First-principles data

## amorphous Ga-Zn oxide (Ga:Zn = 1:2), O atom (bonded to 1 Ga and 3 Zn; 3.09 Å from the defect) at an O vacancy holding two H (charge +2; as one H on metal and a hydroxyl; the missing O was bonded to 4 Zn; nearest metals Zn at 1.8 Å, Zn at 1.9 Å, Zn at 2.1 Å, Zn at 2.4 Å and Zn at 3.4 Å)
r2SCAN results
remark: such values missed their lab check; a learned potential made the glass
nuclear quadrupole coupling constant C_Q of ¹⁷O: 2.11 MHz
asymmetry parameter of the nuclear quadrupole interaction: 0.41